Calculated properties

TaMnIr6 (P4/mmm), spins parallel; r²SCAN; maximum spin magnetic moment on a single atom 3.656 μ_B
Fe4GeHf5 (No. 123); PET-OMat-S (machine-learned potential); mean atomic volume 16 A^3/atom